DFT results

[r2SCAN] intermetallic MnFeAl (space group P4/nmm, no. 129), (001) slab (remark: on the Al side of (001), next to Al and Mn): energy of N2's fragments side by side in r2SCAN = -1.71 eV
[r2SCAN] L12 Fe3Ga (space group Pm-3m), (111) surface (remark: on (111), next to Fe): energy of N2's fragments side by side in r2SCAN = -0.61 eV